Calculated properties

According to r2SCAN+U+rVV10, CoSnO₄ (space group Pbcn) has a V/N of 10.2 Å3/atom.

According to r2SCANh, Fe₃ScO₆ (space group C2/c) has a calculated energy gap of 2.79 eV.